Calculated properties

Mg8AuSn2 [Immm]; r2SCAN; Im ε_inter at ħω = 0.5 eV: 38; Im ε_inter at ħω = 0.75 eV: 36; Im ε_inter at ħω = 1 eV: 33; Im ε_inter at ħω = 1.25 eV: 33; Im ε_inter at ħω = 1.5 eV: 53; Im ε_inter at ħω = 2 eV: 45
BaLa4S5 [C2/m]; r2SCAN+rVV10; visible transmittance T_vis at a film thickness of 10 nm: 77 %; width of the hyperbolic region: 0.00 eV; average interband ε₂ between 800 and 2500 nm: 7.6
ZrRh₂Zn [No. 123]; r2SCAN; color coordinate L*: 76; CIELAB red-green coordinate a*: 2; color parameter b*: 5; CIE 1976 a,b chroma: 6
BiAsSe₃ [No. 11]; r2SCAN shifted to the HSE06 gap with spin–orbit coupling; index of refraction for 589 nm light polarized perpendicular to the bc-plane: 4.32; index of refraction along b at a wavelength of 589 nm: 5.14; refractive index nc at 589 nm: 5.63